Simulation summary

Formula; Symmetry; Case; Method; Remark; Result
2H-AlN; -; Al-site vacancy complexed with Sc substituting for Al, charge 0, spin 3/2, about Cs symmetry, nucleus: Sc with 4 N at 2.00 to 2.11 Å, part of the defect, 4.44 Å from the atom with the most spin; HSE; -; "net spin on the atom (in its Voronoi cell) -0.007 electrons; net s spin on the atom (in its PAW sphere) -0.001 electrons; net d spin on the atom (in its PAW sphere) -0.006 electrons"
reaction Ru(EtCp)(dmpd)* → Ru(cyclo[C(CH2CH3)CCHCHCH])(dmpd)* + H* on Ru(10-15) precovered with 11.8 H per nm²; -; 1.69 nm² cell, dmpd: 2,4-dimethylpentadienyl; rev-vdW-DF2; the barrier may be far too high, as the path may not begin at the reactant's lowest pose; "C-H distance in the transition state (breaking bond) 1.54 Å; magnitude of the transition state's imaginary frequency (rigid slab) 748 cm-1; net Bader charge on the adsorbate in the transition state -0.20 e; zero-point correction to the forward barrier -0.24 eV"
Al(MeCp)(CH3)2 adsorbed on Al-terminated D023-ZrAl3(110); -; -; detailed balance with unit sticking on r2SCAN+rVV10//rev-vdW-DF2; "the same calculation in rev-vdW-DF2 missed its lab check on binding energies; some starts fell apart, so it may be short-lived"; "log10 of the desorption rate constant in s⁻¹ (200 °C) 2.1; log10 of the desorption rate constant in s⁻¹ (300 °C) 5.1; log10 of the desorption rate constant in s⁻¹ (400 °C) 7.2"
gaseous GaMe2(NH3); -; name: amminedimethylgallium; binary-encounter-Bethe (BEB) theory on G0W0 levels//ωB97X-D3(BJ); not checked against measurements; "electron-impact ionization rate coefficient (Maxwellian electrons, kT = 2 eV) 1.4e-15 m³/s; electron-impact ionization rate coefficient (Maxwellian electrons, kT = 3 eV) 6.3e-15 m³/s; electron-impact ionization rate coefficient (Maxwellian electrons, kT = 5 eV) 2.8e-14 m³/s; electron-impact ionization rate coefficient (Maxwellian electrons, kT = 10 eV) 1.2e-13 m³/s"
rutile TiO₂; -; Tc substituting for Ti, charge +2, spin 1/2, about C2 symmetry, nucleus: Tc with 6 O at 1.74 to 2.12 Å, part of the defect and with the most spin; HSE; -; "net spin on the atom (in its Voronoi cell) 0.800 electrons; net s spin on the atom (in its PAW sphere) 0.004 electrons; net p spin on the atom (in its PAW sphere) 0.003 electrons; net d spin on the atom (in its PAW sphere) 0.789 electrons; net f spin on the atom (in its PAW sphere) 0.001 electrons"
clean rutile GeO₂(110) slab; -; ordered monolayer of the amine C6H7N (R-NH2 → RNH2*, R = phenyl); optB88-vdW on rev-vdW-DF2 geometries; "this kind of calculation missed its lab check; sensitive to the slab's thickness; at one density or more, not every molecule is bonded to the surface"; packing density with the lowest energy per molecule (out of 2.8, 3.74 and 4.2) 2.80 molecules/nm²
incoming I atom adsorbed on Rh(111) with 3.0 CH₂CHCH₂ per nm² already on the surface; -; 1.01 nm² surface supercell; optB88-vdW//rev-vdW-DF2; the same calculation in rev-vdW-DF2 missed its lab check on clean surfaces; "adsorption energy (negative if bound) -3.23 eV; change in adsorption energy from the clean surface (positive if weaker) 0.09 eV"
oxidative reaction of H₂SO₅ with the Si–H bond of the silicon model cluster SiH₂(SiH₃)–H in aqueous medium; -; 3 extra explicit H2O, preassociated etchant at 1 mol/L, concerted oxidation; DLPNO-CCSD(T)/CBS//B3LYP-D4 plus ωB97M-V/SMD solvation; "this method missed its lab check; the change with temperature is unreliable; B3LYP-D4 and ωB97M-V disagree, so the saddle may be misplaced"; "log10 of the Eyring rate per bond in s⁻¹ (80 °C, 1 mol/L of preassociated etchant) -5.2; log10 of the Eyring rate per bond in s⁻¹ (130 °C, 1 mol/L of preassociated etchant) -3.8"
H₂* + Cl* → HCl* + H* on CoSi(100) (Co/Si termination, precovered with 8.5 Cl per nm²); -; 1.17 nm² surface supercell; harmonic transition-state theory on RPBE//rev-vdW-DF2; "the surface itself rearranges; the barrier may be too high, as the path starts above the reactants' lowest state"; log10 of the backward rate constant in s⁻¹ (300 °C, per site at unit coverages) -5.6
amorphous indium gallium zinc oxide with an atomic ratio of In:Ga:Zn = 2:3:1; -; "Ga atom (with a share of the trapped electrons; neighbours O at 1.88, 1.88 and 1.91 Å; nearest metal In at 2.58 Å; 3.11 Å from the defect) at an O vacancy holding one H (charge -1; as H on metal; the missing O was bonded to 3 In; nearest metals In at 1.8 Å, In at 2.3 Å, In at 2.5 Å, Zn at 2.9 Å and Ga at 3.0 Å)"; r²SCAN; "a learned potential made the glass; metals trap two of the electrons, and in HSE06 such forms are almost never as stable as charge +1"; gain of s electrons in the atom's sphere (relative to the same atom without the defect) 0.07
interstitial hydrogen close to the interface of a HfO₂/SiO₂ bilayer on (001)-oriented Si₀.₇₅Ge₀.₂₅ biaxially strained to the Si lattice constant; -; 1.3 Å into the amorphous SiO2 from interface 1, the upper (001) face of Si0.75Ge0.25 against SiO2, bonded to 1 Si at charge +1, bonded to 1 Si at charge -1, Fermi level at the VBM of Si0.75Ge0.25, against H2 molecules; HSE; "one site in one model; its rebonding leaves an atom further out short of a bond; not checked against measurements"; formation energy (charge 0) 1.21 eV
amorphous indium gallium zinc oxide with an atomic ratio of In:Ga:Zn = 2:1:3; -; Zn atom (bonded to 5 O at 2.03 to 2.19 Å), quenched sample no. 6, free of defects; HSE06 on r2SCAN geometries; "such values missed their lab check; a learned potential made the glass"; quadrupole coupling C_Q of ⁶⁷Zn 16.6 MHz
reaction H2* → 2 H* on Ru/Si-terminated CsCl-type RuSi(110) precovered with 14.4 Si per nm²; -; 0.97 nm² surface supercell; rev-vdW-DF2; "not checked against measurements; the surface itself rearranges"; reaction energy (each species adsorbed separately) -0.43 eV
zinc-blende Si₀.₅Ge₀.₅; -; F interstitial defect complexed with Sn substituting for Ge, an ordered alloy, charge +1, C1 but nearly Cs symmetry, atom: the defect's F, with 1 Si and 1 Sn as neighbours; r²SCAN; the defect has a further local mode, which wasn't calculated; "single-atom (Einstein) wavenumber (stiffest axis, with all other atoms held) 594 cm-1; single-atom (Einstein) wavenumber (middle axis, with all other atoms held) 195 cm-1; single-atom (Einstein) wavenumber (softest axis, with all other atoms held) 117 cm-1"
Ag₁ on 1.5% biaxially strained (tensile) monolayer WSe₂; -; -; transition-state theory on rev-vdW-DF2 with r2SCAN+rVV10's prefactor; "the same calculation in r2SCAN+rVV10 missed its lab check on barriers; only a scale, as the barrier is under 3 kT"; "rate per path of hopping in the easiest direction (25 °C) 8.4e+10 s⁻¹; rate per path of hopping in the easiest direction (100 °C) 1.3e+11 s⁻¹; rate per path of hopping in the easiest direction (250 °C) 2.3e+11 s⁻¹; rate per path of hopping in the easiest direction (400 °C) 3.1e+11 s⁻¹"
amorphous oxide of In and Ga in the atomic ratio 2:1; -; "O atom (of a hydroxyl; neighbours Ga at 1.93 Å (which has 5 O), In at 2.21 Å (6 O), Ga at 2.34 Å (5 O); H at 0.983 Å; 0.98 Å from the defect) at interstitial H (charge +1; as a hydroxyl; nearest metals Ga at 2.4 Å, In at 2.6 Å, Ga at 2.8 Å, Ga at 2.9 Å and In at 3.0 Å), broadened by 1 eV, energy scale aligned to the experimental peak of ZnO"; LAK with a full core hole on r2SCAN geometries; "such values missed their lab check; a learned potential made the glass"; "onset of the O K-edge absorption (where the cross-section reaches 0.25 Mb) 533.75 eV; centroid of the O K-edge absorption (over 528 to 548 eV) 539.60 eV; peak energy of the O K-edge absorption (1st of 2 peaks) 537.2 eV; peak energy of the O K-edge absorption (2nd of 2 peaks) 539.3 eV"
the reaction SiH3N(CH3)2* → SiH2N(CH3)2* + H* on Si-terminated NbSi2(10-12) precovered with 7.8 CH3 per nm²; -; 1.53 nm² cell; harmonic transition-state theory on rev-vdW-DF2; "this method missed its lab check on clean surfaces' barriers; the surface itself rearranges; may include a further rebuilding of the surface; getting through the layer probably has a higher barrier; may be too fast, as any rise to the separated fragments isn't counted"; "log10 of the forward rate constant in s⁻¹ (200 °C) 7.1; log10 of the forward rate constant in s⁻¹ (300 °C) 7.7; log10 of the forward rate constant in s⁻¹ (400 °C) 8.2; log10 of the reaction probability per collision from the gas (300 °C, if the layer doesn't block it) -5.9"
α-TeO₂; P4₁2₁2; Rh substituting for Te; r2SCAN with HSE06 band edges; -; "zero phonon line (hole capture at charge -2) 2.53 eV; relaxation energy (hole capture at charge -2) 1.10 eV; mean phonon energy (hole capture at charge -2) 37 meV; lower bound on the Huang Rhys factor (hole capture at charge -2) 29.4; classical barrier to nonradiative capture (hole capture at charge -2) 0.46 eV; emission width at 300 K (hole capture at charge -2) 0.61 eV"
pristine bixbyite-type Y₂O₃(111); -; "surface Y atom (bonded to 5 O, and to Br of the adsorbate; 0.9 Å below the adsorbate-free surface's top heavy atom; one of 3 alike) beside reacted HBr (split into Br (on Y) and H (on O)), 0.52 nm⁻² coverage"; r2SCAN+rVV10; other products may be lower; "shortest bond length Y-O 2.17 Å; longest bond length Y-O 2.36 Å; bond length Y-Br (to the adsorbate) 3.09 Å"
wurtzite GaN; P6₃mc; O substituting for N complexed with Li substituting for Ga, M_tot = 1 μ_B at q = 0, M_tot = 0 μ_B at q = -1; HSE; -; "transition level above valence band (0/-1) 0.72 eV; transition level below conduction band (0/-1) 2.49 eV"
Si(111) surface with each topmost Si atom bonded to one Br atom; -; etch step (*Si)3SiBr + NH3(g) → (*Si)3Si(NH2) + HBr(g) (NH3 replacing Br), 1.15 nm² supercell; transition-state theory on r2SCAN+rVV10; this method missed its lab check on barriers; "log10 of the rate of crossing the barrier in s⁻¹ (from the gas at 1 Torr, per free site, 25 °C) -23.1; log10 of the rate of crossing the barrier in s⁻¹ (from the gas at 1 Torr, per free site, 250 °C) -12.6; log10 of the rate of crossing the barrier in s⁻¹ (from the gas at 1 Torr, per free site, 600 °C) -7.0; log10 of the rate constant of crossing the barrier in s⁻¹ (from the adsorbed state, 25 °C) -16.8"
polar orthorhombic (Pca21) HfO2 with Ti on 12.5% of the cation sites; -; (111) film at +2% biaxial strain, one quasi-random Hf28Ti4O64 cell, uniform polarization reversal with oxygen crossing the cation planes, through Pbcm; r2SCAN+rVV10; -; "mean travel of the anions relative to the cations 0.803 Å; effective charge of an anion over its travel -2.05 e"
polar orthorhombic Hf₀.₅Zr₀.₅O₂ (space group 29) with cation-site Ho at 12.5% and compensating O vacancies on 3.12% of the O sublattice; -; fully relaxed, one Hf₁₄Zr₁₄Ho₄O₆₂ special quasirandom structure (SQS), single-domain, x_1 along the long axis and x_3 along P, with P referenced to fluorite; r2SCAN+rVV10; not checked against measurements; "elastic constant C11 339 GPa; elastic constant C22 382 GPa; elastic constant C33 386 GPa; elastic constant C23 133 GPa; elastic constant C13 118 GPa; elastic constant C12 148 GPa"
a shorted capacitor of polar (Pca21) Hf0.5Zr0.5O2 (001) between Ti-ended TiN(111) electrodes; -; 8 cation planes thick, ordered alloy, rock-salt TiN strained to fit the film, single domain, polarization counted from cubic fluorite, with Ga in place of all the outermost cations and 1/2 O removed for each outermost cation at its top interface, polarized toward the top interface; r2SCAN+rVV10; "not checked against measurements; an interface reacted; the reference film became distorted at an interface"; shift of the top interface's electron barrier from the stoichiometric interface's 1.21 eV